DFT results

compound; symmetry; case; method; result; measured
RuSbAs; No. 31; -; r²SCAN+rVV10; "density ρ 8.70 g/cm^3; energy relative to competing phases 27 meV atom⁻¹; energy of cohesion 4.54 eV per atom"; RuSbAs (loellingite, Pnnm): density = 8.45 g/cm³ (298 K)
LaFeC2; Amm2; -; r²SCAN; E_f -0.2 eV per atom; -
MgTiAs2O8; No. 35; -; r²SCAN; E_f -2.1 eV per atom; -
CsCN3; No. 2; -; HSE; "calculated smallest direct band-gap energy Eg,dir 5.06 eV; density ρ 3.08 g/cm^3"; -
Ra2TiSnO6; Fm-3m; start: HSE06, carriers: holes; G₀W₀@HSE06; "assured DOS mass md* for holes from G₀W₀ 2.17 m_0; G0W0 Fermi surface complexity factor for holes 2.0; assured G₀W₀ valence-band complexity factor 2.0"; -
Se8S; C2; temperature: 600, bands: hse06, carriers: holes, doping: 19; AMSET without the carriers' screening of phonons (r²SCAN's bands fitted to HSE06's, with spin-orbit coupling); "intrinsic hole–polar-phonon scattering rate at 600 K 38.2 per ps; Seebeck coefficient calculated with AMSET at 600 K and a hole concentration of 10¹⁹ cm⁻³ 479 μV K⁻¹"; -
AgScP2S6; No. 163; -; MPB, on r²SCAN with the gap of HSE06; lower wavelength bound of a waveguide's anomalous-dispersion regime 701 nm; -
(NO2)W2F13; No. 2; -; r²SCAN+rVV10; net magnetization 0.0 μB per atom; -
HgZnTe2; No. 160; temperature: 600, bands: hse06, carriers: holes, doping: 19; AMSET without the carriers' screening of phonons (r²SCAN's bands fitted to HSE06's, with spin-orbit coupling); "p-type carrier mobility at 600 K computed with AMSET 45 cm2/V·s; hole mobility μh at 600 K along the second-highest-mobility axis (AMSET) 59 cm2/V·s; POP share of the total hole scattering rate at 600 K (pure crystal) 94 %; intrinsic hole–polar-phonon scattering rate at 600 K 96.2 per ps; hole drift mobility μ computed using AMSET at a carrier density of 10¹⁹ cm⁻³ and 600 K 35 cm2/V·s; σ (p = 10¹⁹ cm⁻³, 600 K, AMSET) 57 S/cm"; -
Sc2SeS2; No. 71; -; HSE; calculated band gap 2.1 eV; -
Ga3OCl5; No. 2; -; r²SCAN; E_f -1.4 eV per atom; -
Be3N2; No. 160; temperature: 300, bands: hse06, carriers: electrons, doping: 19; AMSET without the carriers' screening of phonons (r²SCAN's bands fitted to HSE06's, with spin-orbit coupling); "thermoelectric power from AMSET for 10¹⁹ electrons/cm³ at 300 K -231 μV K⁻¹; (S²σ)_max (n-type, T = 300 K, AMSET) 18.0 μW/(cm K²); maximum n-type power factor along the best axis at 300 K (AMSET) 21.1 μW/(cm K²); thermoelectric power factor (PF) anisotropy ratio, best/worst axis, with electron doping optimised for the best axis (AMSET, T = 300 K) 1.3; peak dimensionless figure of merit for electron carriers at 300 K with an assumed phonon thermal conductivity κph 0.49"; -